Computed values

| compound | space group | system | theory | remark | result |
|---|---|---|---|---|---|
| initially bare a-Al2O3 with 2.7 HF adsorbed per nm² | - | reaction HF(g) → HF(surface, split or whole), periodic surface cell, 1.11 nm² in area | rev-vdW-DF2//r²SCAN+rVV10 | not checked against measurements; a rebuilt layer, which a real surface needn't reach; one patch of a glass that a learned potential made | mean reaction energy between zero coverage and this coverage -2.18 eV; ΔEr averaged over the coverage interval starting at 0.9 nm⁻² and ending at this coverage -1.94 eV |
| single nitrogen atom substituted into the rhodium lattice 2.2 Å beneath the (111) face | - | nitrogen relaxes away from the ideal site | BEEF-vdW on rescaled rev-vdW-DF2 geometries | the same calculation in rev-vdW-DF2 missed its lab check on pure metals | energy change on replacing one rhodium atom with nitrogen drawn from gaseous NH3 less 3/2 H2, the removed atom going to solid rhodium 3.07 eV; E_seg (vs. equivalent site 4.3 Å deep, negative when this site is preferred) -0.67 eV |
| aqueous reaction of HF with Ti(OH)3-NHTi(OH)3 (a model cluster for the oxidised surface of titanium nitride) that breaks the Ti–N bond | - | explicit solvation by 3 further H2O, 1 mol dm⁻³ etchant, mechanism in which the metal first coordinates the new ligand | r²SCAN-D4/SMD//B3LYP-D4 | this method missed its lab check; includes the metal's uptake of water; the metal may hold too few waters; forms with a further bridge, which can be much lower, were left out | Gibbs energy change ΔG for forming the prereaction complex from the separated reactants at 25 °C -37.7 kJ mol⁻¹; ΔG of TS1 for Ti-F bond formation at 25 °C with respect to the separate reactants -25.6 kJ mol⁻¹; Gibbs free energy of the intermediate (bond intact, new non-water ligand on the metal) relative to the separated reactants at 25 °C -52.3 kJ mol⁻¹; free energy of the second transition state (Ti–N bond breaking) relative to the isolated reactants at 25 °C -36.7 kJ mol⁻¹; ΔG of the product complex vs. separated reactants (25 °C) -115.5 kJ mol⁻¹ |
| gas-phase ion-pair dissociation e⁻ + BHCl → BCl⁺ + H⁻ + e⁻ | - | - | PBE0-D3(BJ)//ωB97X-D3(BJ) | not checked against measurements | thermochemical onset at 0 K 12.00 eV |
| diamond cubic Si | Fd-3m | Al on Si's site next to N on Si's site, charge 0 | DFT (r2SCAN) | such values missed their lab check; one k-point can split like atoms by about 0.3 eV; the frozen core may make Si's shifts 10 to 20% too large | initial-state chemical shift of the Si 2p binding energy with respect to the defect-free host, averaged over 3 atoms located 2.5 Å from the center of the defect 1.17 eV; initial-state chemical shift of the Si 2p binding energy with respect to the defect-free host, averaged over 3 atoms located 3.1 Å from the center of the defect -0.46 eV; initial-state chemical shift of the Si 2p binding energy with respect to the defect-free host, averaged over 5 atoms located 3.8 Å from the center of the defect 0.15 eV; initial-state chemical shift of the Si 2p binding energy with respect to the defect-free host, averaged over 3 atoms located 4.5 Å from the center of the defect 0.13 eV |
| SiBr2* → SiBr* + Br* on the Si/Ti-terminated C54-TiSi2(131) surface (lattice parameters a < b < c) | - | - | RPBE//rev-vdW-DF2 | no saddle, as the path falls straight to the products; a reactant or product has no intact minimum | apparent activation energy along the proposed path, relative to the reactant in the gas phase -2.70 eV |
| a-In–Ga–Zn–O with cation ratio In:Ga:Zn = 1:1:2 | - | Zn atom (bonded to 5 O; 2.76 Å from the defect) at interstitial H (charge -1; as a hydroxyl; nearest metals In at 2.5 Å, In at 2.6 Å, Zn at 2.6 Å, Zn at 2.8 Å and In at 2.9 Å) | LAK on r²SCAN geometries | such values missed their lab check; a learned potential made the glass; metals trap two of the electrons, and in HSE06 such forms are almost never as stable as charge +1 | nuclear quadrupole coupling constant C_Q of ⁶⁷Zn 20.7 MHz |
| reaction Ru(C6H6)(tmm)* + O* → Ru(tmm)* + cyclo[CH(O)CHCHCHCHCH]* on Ru(0001) | - | tmm: trimethylenemethane | RPBE//rev-vdW-DF2 | only an estimate, as no saddle converged | Ea relative to separately adsorbed reactants 1.28 eV |